| Compound | Symmetry | Functional | Average volume per atom [Å³/atom] |
|---|---|---|---|
| SrMn$_{2}$Si$_{2}$O$_{8}$ | P1, no. 1 | PBE+U | 13.8 |